Computed values

Calculations on BaCuGe2 [R-3m] with MACE-MPA-0 (machine-learned potential) yield a mean atomic volume of 23.6 Å³/atom.

With PET-OMat-S (machine-learned potential), we obtain for Co2In3 [P-3m1] a formation energy of 0.06 eV atom⁻¹.

Calculations on SrTaNO2 [Pmc21] (+1% uniaxial strain along [010]) with GGA-PBEsol (remark: doubtful) yield a directionally averaged hole effective mass (harmonic mean) of 0.675 m0.

With PET-OMAD-S+D3(BJ) (machine-learned potential), we obtain for Sb4TeSe3I4 [P3m1] a mean atomic volume of 30.4 Å³/atom.

Calculations on ordered SrZr0.75Ti0.25O3 [P4/mmm] (pressurized to 2 GPa) with PET-OMAD-S (machine-learned potential) yield a mean atomic volume of 13.4 Å³/atom.

With HSE06 hybrid DFT, we obtain for Li7TaO6 [R3] an a-axis length of 5.517 Å, a length of lattice vector c of 14.57 Å, a volumetric mass density of 4.222 g/cc, a nearest-neighbor distance averaged over all atoms of 1.917 Å, a d_min(O–first shell) of 1.857 Å and a distance from O to its farthest first-shell neighbor of 2.065 Å.

Calculations on tin ditelluride [P6_3mc] ((0001) biaxial strain, ε = -1%) with r2SCAN+rVV10 yield a mean atomic volume of 31.8 Å³/atom.

With r2SCAN meta-GGA, we obtain for Ru [Fm-3m] (-1% biaxial strain in the (111) plane) an electronic DOS in a window of about ±0.2 eV centered on the Fermi energy of 1.014 states/eV per atom, an average Fermi velocity of 7.200 10⁵ m/s, a strain-induced change in total energy of 6.277 meV/atom and a direction-averaged in-plane stress σip (positive for tension) of -7.750 GPa.

Calculations on PtMnO2 [R-3m] with SevenNet-0 (machine-learned potential) yield a lowest zone-center optical phonon frequency (negative if imaginary) of -308.9 cm⁻¹.

Calculations on CrV2WN4 [P-6m2] (ε_[0001] = +1.5%, uniaxial) with r2SCAN meta-GGA yield a mean atomic volume of 9.0 Å³/atom.

With r2SCAN+D3(BJ), we obtain for titanium disulfide [R-3m] (pressurized to 3 GPa) an electronic DOS in a window of about ±0.2 eV centered on the Fermi energy of 0.095 states/eV per atom.

With LC-ωPBE, we obtain for Al2S2Se [I4_1md] a calculated electronic band gap of 8.72 eV.